Calculated properties

* rhodium silicide [Pnma, #62], Ir replacing Si (Ir_{Si}): r2SCAN meta-GGA net Bader charge of iridium -0.82 e, local magnetic moment on Ir 0 μB, V_rel 5.2 Å^3, shortest Ir-Si interatomic distance 2.40 Å, shortest Ir-Rh interatomic distance 2.58 Å
* TaN [P-6m2], Ir on Ta's site: r2SCAN meta-GGA net Bader charge of iridium 0.21 e, local magnetic moment on Ir 0 μB, V_rel 0.7 Å^3, shortest Ir-N interatomic distance 2.17 Å, shortest Ir-Ta interatomic distance 2.66 Å
* tantalum hemicarbide [P-3m1, #164], Ir diffusion via vacancies, on Ta's site, paired with a vacancy of Ta: r2SCAN meta-GGA Bader atomic charge of iridium in the transition-state configuration -0.93 e, magnetic moment of Ir at the transition state 0 μB, V_rel (saddle point) -8.2 Å^3, nearest iridium-carbon distance at the transition state 2.13 Å
* Ir(111) slab with a p(2×2) array of O adatoms in threefold fcc positions (¼ monolayer), surface Ir atom (bonded to 9 Ir, and to Cl of the adsorbate; 1.2 Å below the adsorbate-free surface's top heavy atom) beside intact adsorbed MoOCl4, coverage 0.98 per nm²: r²SCAN on r²SCAN+rVV10 geometries (remark: at best metastable, as a reacted form is lower) Bader charge on Ir in the ground state 0.10 e, final-state Bader charge of Ir, including the core-hole charge -0.07 e